DFT-r2SCAN run on Be31ZnO32 (space group P3m1) finished: formation enthalpy = -2.92 eV per atom
DFT-r2SCAN run on Li2AgIn2AlTe6 (space group I-42d), (105) surface finished: surface energy σ = 0.36 J m⁻²
a fit to the RPA's screening (on r²SCAN's bands) run on GeS2 (space group P42/nmc) finished: range-separation parameter μ = 1.26 Å⁻¹
r²SCAN+rVV10, an upper bound run on Sn5P12S5 (space group P2_1) finished: ferroelectric double-well depth = 9.2 meV/atom, polarisation switching energy barrier Eb = 21.2 meV/atom
HSE06 with spin-orbit coupling where it matters, over all directions run on SnZrCa2N4 (space group R-3m) finished: CBM effective mass = 0.51 m_e
r²SCAN+U run on Ni2Ba3O6 (space group R-3c) finished: formation enthalpy = -2.09 eV per atom
Meep, on r²SCAN run on Re3CO (space group P-3m1) finished: wire-grid polarizer extinction ratio at 365 nm = 40.5 dB, wire-grid transmittance T at λ = 365 nm = 61 %
HSEsol run on In3AuPd2Ti3Li2 (space group I-4m2) finished: static relative permittivity = 29.6
DFT-HSE06 run on Mg3Y3N5 (space group P6_3/mmc) finished: formation enthalpy = -1.31 eV per atom
phonons alone in r²SCAN, at 300 K run on Be2NiCo (space group P4/mmm) finished: mean free path of conduction electrons at room temperature with the r2SCAN meta-GGA = 15.7 nm
DFT-r2SCAN run on CrAcO3 (space group Pm-3m) finished: volume = 12.2 Å^3/atom
Boltzmann equation in PET-MAD, on a structure that the potential relaxed and DFT didn't run on SnHfO4 (space group Cmmm), temperature: 300, grain: 20 finished: average lattice thermal conductivity at room temperature for a grain size of 20 nm (BTE, machine-learning potential) = 9.62 W/(m K)
DFT-r2SCAN run on Tc3Sc2Si (space group R-3m), spin-orbit: if heavy finished: α²F-weighted log-average phonon energy from r2SCAN, including any correction for SOC = 20.0 meV, defect-free London length λL = 49 nm, clean-limit coherence length (r2SCAN, with any SOC correction) = 1281 nm, λep⟨(ħω)²⟩ in r²SCAN, including any correction for spin–orbit coupling = 210 meV²
r²SCAN+rVV10 run on Y5Bi4Te5 (space group I4/mmm) finished: computed bandgap energy = 0.00 eV
r²SCAN+U run on VNbO5 (space group P4/n) finished: electronic part of the relative permittivity (εel) = 5.03, lowest zone-center optical phonon frequency = 87 cm^-1, wavenumber of the highest vibrational mode at the Brillouin zone center with TO–LO splitting = 1026 cm^-1, frequency of the softest polar mode = 181 cm^-1, Δn(0) = 2.82
anisotropic Eliashberg theory in r²SCAN run on Be4Au3Pd (space group Im-3m) finished: anisotropic Eliashberg Tc (r2SCAN) = 2.9 K
a learned potential, harmonic, on a structure that the potential relaxed and DFT didn't run on HBO2 (space group P1) finished: MLIP-predicted lowest ω_opt(Γ) (< 0 if imaginary) = 171 cm^-1, ML-potential frequency of the top Gamma-point phonon excluding the LO shift = 3486 cm^-1, lowest phonon frequency at cell-doubling wavevectors from a machine-learning potential (negative if imaginary) = 93 cm^-1, most negative phonon frequency (MLIP, 0 if no imaginary modes) = 0 cm^-1, MLIP maximum phonon frequency = 3549 cm^-1, mean phonon frequency ⟨ω⟩ (MLIP) = 952 cm^-1
DFT-HSE06 run on delafossite GaCuO2, temperature: 300 finished: HSE06 κph(300 K) along the crystallographic c axis from the Peierls–Boltzmann equation = 44.77 W/(m K), relative increase in HSE06 κph at room temperature with all elements monoisotopic = 1.8 %
DFT-r2SCAN run on Zr2Ge (space group I4/mcm) finished: volume = 20.0 Å^3/atom
r²SCAN+rVV10 run on Be2Hf4GeSiTe2 (space group Pmm2) finished: magnetic moment = 0.00 Bohr magnetons per atom
Boltzmann equation in PET-MAD, on a structure that the potential relaxed and DFT didn't run on NbCuSe3 (space group Pnma), temperature: 300 finished: κC/(κP + κC) at room temperature (phonon BTE, ML potential) = 4.00 %, relative contribution of four-phonon processes to the scattering of heat-carrying modes at room temperature, from the Boltzmann transport equation with a machine-learned potential = 11.0 %, Λ at κ_cum/κL = 0.5 (MLP-based phonon BTE, 300 K) = 16.7 nm, a-axis lattice thermal conductivity at room temperature (BTE, machine-learned potential) = 1.25 W/(m K), phononic thermal conductivity κph parallel to the crystallographic b axis at room temperature from the BTE with a machine learning potential (MLP) = 5.29 W/(m K), lattice contribution to the c-axis thermal conductivity at room temperature from Boltzmann transport theory with a machine learning potential (MLP) = 0.63 W/(m K)
DFT-r2SCAN run on CuCaGe3 (space group P2/m) finished: formation enthalpy = -0.31 eV per atom
G₀W₀@r²SCAN run on K2TeS2 (space group Cmc21), start: r²SCAN finished: smallest direct quasiparticle gap from G0W0 on top of r2SCAN = 2.35 eV, minimum direct gap minus fundamental gap from G0W0 on top of r2SCAN = 0.10 eV
DFT-r2SCAN run on mattagamite (CoTe2) finished: maximum local magnetic moment = 1.17 μB, volume magnetization μ0M = 0.17 T, magnitude of the spin polarisation P at the Fermi energy = 100 %, magnetic energy difference ΔE = E_other − EFM (lowest-energy other order) = 86 meV per magnetic atom
Boltzmann equation in the hybrid HSE06 run on InCu3O6 (space group Cmmm) (remark: without scattering by spins, k-mesh untested) finished: HSE06 anisotropy ratio (max/min) of the lattice thermal conductivity at room temperature = 1.2, κL along the lowest-κL direction (HSE06, 300 K) = 11.49 W/(m K), orientationally averaged κph at room temperature from the BTE with HSE06 force constants = 12.91 W/(m K)
DFT-r2SCAN run on Ni3MgGe2 (space group P6/mmm) finished: ρ = 6.90 g/cc, energy relative to competing phases = 84 meV/atom, atomization energy per atom = 4.14 eV per atom, D(EF) = 0.64 per eV per atom
r²SCAN+rVV10 run on HgCd3Ga4As4S4 (space group Pm) finished: bulk modulus K = 67 GPa
DFT-r2SCAN run on CaLa2Ta2N6 (space group I4/mmm) finished: bulk modulus K = 146 GPa
derived from displacements and Berry phases for the dielectric response (r²SCAN+U) run on SrBiFeTiO6 (space group R3) finished: mean wavenumber of the polar vibrational modes = 130 cm^-1
r²SCAN+rVV10 run on Be2TeSe (space group P-4m2) finished: magnetic moment = 0.00 Bohr magnetons per atom
DFT-r2SCAN run on Nb2ZrC3 (space group I4/mmm) finished: elastic shear modulus = 201 GPa, elastic modulus = 488 GPa
G₀W₀@r²SCAN (with r²SCAN's spin-orbit coupling added) run on BiAl2MgSbTe (space group P3m1) finished: computed spin-orbit-corrected G0W0 minimum direct gap = 0.89 eV, computed energy of the minimum direct gap above Eg in G₀W₀ with SO coupling = 0.00 eV